Within r2SCAN+rVV10, CaCuCrTe3 (space group No. 11) is found to have a magnitude of C_Q(Cu) of 7.17 MHz, a highest Cu NQR frequency of 4.01 MHz, an electric field gradient (EFG) V_zz at chromium nuclei of -0.97 ×10²¹ V/m², an asymmetry parameter of the electric field gradient at Cr of 0.99, a magnitude of C_Q(Cr) of 3.50 MHz and a highest Cr NQR frequency of 2.01 MHz.
SrCu3Ga2 (space group No. 191) was studied in DFT (r2SCAN), where its magnitude of C_Q(Cu) equals 4.95 MHz, its highest Cu NQR frequency equals 2.52 MHz, its electric field gradient (EFG) V_zz at gallium nuclei equals -7.26 ×10²¹ V/m², its asymmetry parameter of the electric field gradient at Ga equals 0.00, its magnitude of C_Q(Ga) equals 30.0 MHz and its highest Ga NQR frequency equals 15.0 MHz.